Computed values

r²SCAN gives an In atom (neighbours O at 2.15, 2.20, 2.21, 2.21 and 2.45 Å; H at 1.83 Å; nearest metal In at 3.00 Å; 1.83 Å from the defect) at an O vacancy holding two H (charge 0; as two H on metals; the missing O was bonded to 1 In and 2 Ga; nearest metals Ga at 1.8 Å, In at 2.2 Å, Ga at 2.4 Å, Ga at 3.4 Å and Ga at 3.8 Å) in a-In–Ga–Zn–O with cation ratio In:Ga:Zn = 2:3:1 (remark: such values missed their lab check, which had only other elements; a learned potential made the glass) a ¹¹⁵In C_Q of -267 MHz and an asymmetry parameter η of the electric field gradient tensor of 0.27.

RPBE ΔSCF on r2SCAN+rVV10 geometries gives a C atom (in CO; bonded to O, and to W of the surface) of the adsorbed product of the step W(CO)5* → W(CO)4* + CO* (earlier: W(CO)6 dissociates at its bond to CO) on adsorbate-free W(110) (coverage 0.88 × 10¹⁴ cm⁻²) (remark: its lab check passed, but had no case like this; the product may have lower forms) a C 1s binding energy (referenced to the Fermi level, calibrated to one measured line) of 285.15 eV.

LAK on r2SCAN geometries predicts that GaAs (F-43m) with Ca on 1.56% of the Ga sites (3.4×10²⁰ cm⁻³) (periodic array of neutral dopants, at the undoped r2SCAN lattice, no spin-orbit coupling) (remark: not checked against measurements; the mass is rough, as the band is strongly mixed) has a Fermi velocity relative to that of the undoped band, corrected for supercell zone folding of 0.71.

detailed balance with unit sticking on rev-vdW-DF2 gives Ru(C6H6)(chd) adsorbed on Al/Ru-terminated RuAl(110) (chd: 1,3-cyclohexadiene) (remark: this method missed its lab check on binding energies) a base-10 logarithm of the desorption rate constant in s⁻¹ at 200 °C of 5.9, a base-10 logarithm of the desorption rate constant in s⁻¹ at 300 °C of 7.9 and a base-10 logarithm of the desorption rate constant in s⁻¹ at 400 °C of 9.2.

r2SCAN+rVV10//rev-vdW-DF2 gives the sublimation Ga2(C5H9O2)2(C4H9)4(s) → Ga2(C5H9O2)2(C4H9)4(g) (C5H9O2 has SMILES [O-]CC1CCCO1, C4H9 has SMILES [CH2-]C(C)C) (hypothetical P-1 molecular crystal with the packing of its Al counterpart, primitive cell with Z = 1) (remark: the same calculation in rev-vdW-DF2 missed its lab check on differences between like compounds) an electronic energy change on sublimation (no vibrational terms) of 174.1 kJ/mol and a heat of sublimation at 298 K of 171.5 kJ/mol.

r2SCAN on r2SCAN+rVV10 geometries gives a W atom (bonded to 6 F, and to N of the surface) of intact adsorbed WF6 on a-Si3N4 carrying 4.3 F and 4.3 NH per square nanometre (coverage 0.86 × 10¹⁴ cm⁻²) (remark: one small patch, and a learned potential made the glass; the surface is metastable, as it has a lower form; at best metastable, as a reacted form is lower) a Bader charge on W in the ground state of 3.34 e.

LAK on r2SCAN geometries gives an O atom (bonded to 1 In, 1 Ga and 1 Zn; to 2 In, 1 Ga and 1 Zn without the defect; 3.20 Å from the defect) at an O vacancy holding one H (charge -1; as H on metal; the missing O was bonded to 1 In, 1 Ga and 1 Zn; nearest metals Ga at 1.5 Å, Zn at 1.9 Å, In at 2.0 Å, Zn at 3.4 Å and Zn at 3.7 Å) in a-In–Ga–Zn–O with cation ratio In:Ga:Zn = 2:1:2 (remark: such values missed their lab check; a learned potential made the glass; it may ionize in a larger cell; metals trap two of the electrons, and in HSE06 such forms are almost never as stable as charge +1) a ¹⁷O quadrupolar coupling constant C_Q of 2.63 MHz.

harmonic transition-state theory on r2SCAN+rVV10//rev-vdW-DF2 gives the reaction H2* → 2 H* on Si-terminated PtSi(011) (axes b < a < c) precovered with 12.7 Pt per nm² (1.58 nm² cell) (remark: the same calculation in rev-vdW-DF2 missed its lab check on clean surfaces' barriers; the surface itself rearranges; the layer rearranges into a lower form than its reference; it may split as it lands; the layer has a lower arrangement that the search missed; counts from the reactant's rearranged layer; the layer is metastable) a log10 k_fwd (s⁻¹) at 200 °C of 13.0, a log10 k_fwd (s⁻¹) at 300 °C of 13.1 and a log10 k_fwd (s⁻¹) at 400 °C of 13.1.